| Formula | Symmetry | Method | Formation energy [eV/atom] |
|---|---|---|---|
| SrAu2Si2 (strontium gold silicide) | No. 139 | DFT (PBEsol) | -0.56 |